Computed values

1. amorphous SiO2 with 4.1 OH per 100 Å² of surface, reaction O-H* + MoOF4 → O-MoOF3* + HF, 1.45 nm² supercell, gas pressure 10 Pa: transition-state theory on rev-vdW-DF2//r2SCAN+rVV10 (remark: this method missed its lab check on sticking probabilities; one patch of a glass that a learned potential made; the slab has a lower form) log10 of the net rate per site in s⁻¹ at 150 °C, ignoring competing reactions 4.1, log10 of the net rate per site in s⁻¹ at 250 °C, ignoring competing reactions 3.6, log10 of the net rate per site in s⁻¹ at 350 °C, ignoring competing reactions 2.9, log10 of the net rate per site in s⁻¹ at 450 °C, ignoring competing reactions 2.4
2. a-Si3N4 with an areal density of 4.3 per nm² for NH2 and 4.3 per nm² for NH, reaction N-H* + MoOF4 → N-MoF4(OH)*, 1.16 nm² supercell, gas pressure 10 Pa: transition-state theory on optB88-vdW//r2SCAN+rVV10 (remark: r2SCAN+rVV10 missed its lab check on sticking probabilities; a higher saddle may lie on the way; an electron probably moves on adsorption; its edge-sharing tetrahedra may be unusually reactive; one patch of a glass that a learned potential made; the product can fall back, so it assumes a further step that takes 1 s; the saddle may be that of another motion; the slab has a lower form; with estimated vibrations) log10 of the net rate per site in s⁻¹ at 150 °C, ignoring competing reactions -13.2, log10 of the net rate per site in s⁻¹ at 250 °C, ignoring competing reactions -10.7, log10 of the net rate per site in s⁻¹ at 350 °C, ignoring competing reactions -10.4, log10 of the net rate per site in s⁻¹ at 450 °C, ignoring competing reactions -10.7
3. bare Ru(0001) slab, reaction Hf(NMe2)4 → C8H23HfN4* + H* (by C-H scission; Hf(NMe2)4 = tetrakis(dimethylamido)hafnium) at a full inhibitor layer of ethanethiol (bound by EtSH → C2H5S* + ½ H2; 6.3 per nm²), less one molecule per cell,, 1.57 nm² supercell, gas pressure 10 Pa: transition-state theory on rev-vdW-DF2//r2SCAN+rVV10 (remark: not checked against measurements; a product has no bond to the surface, and might desorb; assumes that the H is carried off; with estimated vibrations) log10 of the net rate per site in s⁻¹ at 150 °C, ignoring competing reactions -21.1, log10 of the net rate per site in s⁻¹ at 250 °C, ignoring competing reactions -18.4, log10 of the net rate per site in s⁻¹ at 350 °C, ignoring competing reactions -16.5
4. amorphous HfO2 with 6.7 OH per nm², carrying the product of MoF6 → MoF5* + F* (with one of the surface's O pulled off it and onto the Mo in the product's settled form), reaction MoOF5* + H2 → MoHOF4* + HF, 1.19 nm² cell, gas at 10 Pa: transition-state theory on optB88-vdW//r2SCAN+rVV10 (remark: not checked against measurements; a higher saddle may lie on the way; an unconfirmed saddle; one patch of a glass that a learned potential made; the precursor's own reaction is doubtful; with estimated vibrations) log10 of the net rate per site in s⁻¹ at 150 °C, ignoring competing reactions -13.6, log10 of the net rate per site in s⁻¹ at 250 °C, ignoring competing reactions -10.1, log10 of the net rate per site in s⁻¹ at 350 °C, ignoring competing reactions -7.7, log10 of the net rate per site in s⁻¹ at 450 °C, ignoring competing reactions -6.0